First-principles data

When the elementary step CH3C(CH)CH2* → CH3C(CH)CH* + H* on the Al/Cu-terminated θ-CuAl2(101) surface is calculated with r²SCAN+rVV10//rev-vdW-DF2 (remark: the same calculation in rev-vdW-DF2 missed its lab check; the surface itself rearranges), the forward activation barrier from the adsorbed reactant is 1.32 eV.
When the splitting of surface-bound Si2H6 into 2 surface-bound SiH3 fragments on molybdenum(321) with a pre-existing chlorine coverage of 7.2 atoms per nm² (1.11 nm² cell) is calculated with r²SCAN+rVV10//rev-vdW-DF2 (remark: the same calculation in rev-vdW-DF2 missed its lab check on clean surfaces' barriers; the layer rearranges into a higher form than its reference, and a lower one may exist; an adsorbed state may be short-lived; it may split as it lands; only an estimate, as no saddle converged), the forward activation barrier from the adsorbed reactant is 0.28 eV.
When the reaction Ti(cyclo[CCHCHCHCH])(Cp)* → Ti(Cp)* + cyclo[CCHCHCHCH]* on N/Ti-terminated TiN(100) is calculated with RPBE//rev-vdW-DF2, the forward activation barrier from the adsorbed reactant is 1.87 eV.
When the elementary step CCHCHCHCHC* → CCHCHCCHC* + H* at the Al/Ru-terminated (110) surface of RuAl is calculated with r²SCAN+rVV10//rev-vdW-DF2 (remark: the same calculation in rev-vdW-DF2 missed its lab check; the slab's lower magnetic state isn't used), the forward activation barrier from the adsorbed reactant is 0.84 eV.
When the reaction CHNH2* → CNH2* + H* on Al/Cu-terminated η2-CuAl(001) (axes b < c < a) is calculated with r²SCAN+rVV10//rev-vdW-DF2 (remark: the same calculation in rev-vdW-DF2 missed its lab check), the forward activation barrier from the adsorbed reactant is 1.63 eV.
When the surface reaction Rh(cyclo[C(CHCH3)CHCHCHCH])(chd)(ads) → Rh(chd)(ads) + cyclo[C(CHCH3)CHCHCHCH](ads) on Rh(100) (chd: 1,3-cyclohexadiene) is calculated with r²SCAN+rVV10//rev-vdW-DF2 (remark: the same calculation in rev-vdW-DF2 missed its lab check; a bond is so stretched that an adsorbate may be little more than its pieces; an adsorbate's ring lies on the surface, and has nearly left its metal; the barrier may be far too high, as the path may not begin at the reactant's lowest pose; the path may not begin at the reactant's pose; DFT didn't follow the whole path), the forward activation barrier from the adsorbed reactant is 0.56 eV.
We ran optB88-vdW//rev-vdW-DF2 on the isomerization of adsorbed cyclo[C(CF3)CHC(CF3)OSiHO] to adsorbed SiHOC(CF3)(CHC(CF3)(O)) on the (111) facet of Ir (remark: the same calculation in rev-vdW-DF2 missed its lab check) and found that its forward activation barrier from the adsorbed reactant is 0.79 eV.
We ran rev-vdW-DF2 on the surface reaction HCN(a) → CH(a) + N(a) on the Si termination of tetragonal WSi2(112) in the presence of 12.1 preadsorbed N atoms per nm² (1.24 nm² cell) (remark: this method missed its lab check on clean surfaces' barriers; the surface itself rearranges; the layer rearranges into a lower form than its reference; the layer has a lower arrangement that the search missed; the barrier may be too high, as the path starts above the reactants' lowest state; the saddle has no imaginary mode on a rigid slab; counts from the reactant's rearranged layer; the top may be too high, as its layer is in a higher form than the reactant's; may include a further rebuilding of the surface; a lower path, on which other bonds change too, may exist; the barrier may be too low, as DFT didn't follow the whole path) and found that its forward activation barrier from the adsorbed reactant is 1.86 eV.
We ran optB88-vdW//rev-vdW-DF2 on the reaction HfCpNCl2* → HfCpNCl* + Cl* on Hf/N-terminated HfN(100) (remark: the same calculation in rev-vdW-DF2 missed its lab check) and found that its forward activation barrier from the adsorbed reactant is 0.08 eV.
When the loss of one F atom from adsorbed RuOF4 to the Ru(0001) surface, leaving RuOF3* and F*, at a silicon precoverage of 11.8 atoms per nm² (1.02 nm² cell) is calculated with RPBE//rev-vdW-DF2 (remark: the surface itself rearranges; an adsorbed state may be short-lived; it may split as it lands; the layer has a lower arrangement that the search missed; further bonds break past the saddle), the forward activation barrier from the adsorbed reactant is 0.01 eV.
We ran r²SCAN+rVV10//rev-vdW-DF2 on the surface reaction AlHI2* → AlHI* + I* on aluminum-terminated D023-ZrAl3(110) (remark: the same calculation in rev-vdW-DF2 missed its lab check) and found that its forward activation barrier from the adsorbed reactant is 0.19 eV and its ETS − E(gas-phase reactant) is -2.57 eV.
When the reaction Ni(EtCp)2* → Ni(cyclo[C(CHCH3)CHCHCHCH])(EtCp)* + H* on Al/Ni-terminated NiAl(110) precovered with 7.3 CH3 per nm² (1.64 nm² cell) is calculated with RPBE//rev-vdW-DF2 (remark: the reactant is unbound in this method, so this means little), the forward activation barrier from the adsorbed reactant is 1.85 eV.